HISS gives V_Si near the SiO₂/Si(001) interface, model 3 (8.8 Å from interface 2 into the Si, bonded to 4 Si atoms) (remark: one site in one model; the same calculation in HSE06 missed its lab check) an energy of the +1/0 charge transition level above the valence-band maximum of silicon of 0.30 eV.

DFT (r2SCAN) predicts that interstitial H near the interfaces of the HfO₂/SiO₂ stack on Si(110) (1.7 Å into the amorphous SiO2 from interface 4, the lower (110) face of Si against SiO2, bonded to 1 O at charge +1, bonded to 2 Hf at charge -1) (remark: one site in one model; its depth differs with its charge; the same calculation in HSE06 missed its lab check) has an energy of the +1/-1 charge transition level above the valence-band maximum of silicon of 0.56 eV.